Computed values

Ba$_{2}$Cd (#139), (110) facet, t$_{film}$ = 8.9 Å
functional: HISS
vacuum work function: 2.55 eV

Ba$_{2}$LaTaO$_{6}$ (#12), scandium replacing tantalum (Sc$_{\mathrm{Ta}}$), substituted fraction x = 1/4
functional: PBEsol
net spin magnetization integrated over the cell: 2 Bohr magnetons
highest spin magnetic moment among all atomic sites: 0.227 Bohr magnetons

Cd$_{4}$HgS$_{4}$Se (#160), (11$\bar{2}$0) facet, t$_{film}$ = 8.3 Å
functional: PET-OMAD-S (machine-learned potential)
surface energy γ: 0.35 J/m²

GaAl$_{3}$N$_{2}$P$_{2}$ (#8), (010) facet, t$_{film}$ = 6.9 Å
functional: r²SCAN
theoretical E$_{gap}$: 1.95 eV

La3Pt2Si4 (C2/m), neutral La vacancy (site 1 of 2), 27-atom cell
functional: r²SCAN
average outward displacement of the defect's nearest neighbors: 0.029 Å
largest displacement magnitude among host-lattice atoms: 0.084 Å

wurtzite MgTe, molybdenum replacing magnesium (Mo$_{\mathrm{Mg}}$), substituted fraction x = 1/24
functional: HSE06
theoretical E$_{gap}$ (HOMO-LUMO): 1.305 eV
net spin magnetization integrated over the cell: 4 Bohr magnetons
highest spin magnetic moment among all atomic sites: 3.131 Bohr magnetons

ErPb15S16 (erbium lead sulfide) (Im-3m, cubic)
functional: rev-vdW-DF2+U
remark: doubtful
highest spin magnetic moment among all atomic sites: 2.767 Bohr magnetons

AgPt3Au4Al8 (P1)
functional: HSE06
theoretical E$_{gap}$: 0.00 eV

MgYAu2 (P4/mmm), (110) surface, 4.8 Å film
functional: PBEsol
surface energy γ: 0.95 J/m²

Cu2CdGeTe4 (I-42m), Mg substituting for Cu, 1 in 8
functional: r²SCAN
substitutional energy: -0.99 eV

Nb$_{3}$MoNi$_{2}$Cu$_{2}$ (#99)
functional: HSE06
theoretical E$_{gap}$: 0.00 eV

D022 VAl$_{3}$, palladium replacing vanadium (Pd$_{\mathrm{V}}$), substituted fraction x = 1/9
functional: mBEEF
substitutional energy: -0.30 eV